{"compound": "α-aluminum oxide", "space_group": "R-3c", "system": "Zn-Y pair (ZnAl–YAl), charge +2, spin 3/2, about C1 symmetry, nucleus: Y with 8 O at 2.07 to 3.02 Å, part of the defect, 3.04 Å from the atom with the most spin", "method": "DD-PBE0 on HSE06 geometries", "remark": "the ground state is unsure", "Voronoi spin population of the atom [electrons]": 0.010}
{"compound": "monoclinic ZrO2", "space_group": "P21/c", "system": "Nb on Zr's site next to Si on Zr's site, charge -1, spin 1, about C1 symmetry, nucleus: Nb with 7 O at 2.15 to 2.30 Å, part of the defect and with the most spin", "method": "r²SCAN on HSE06 geometries", "Voronoi spin population of the atom [electrons]": 1.431}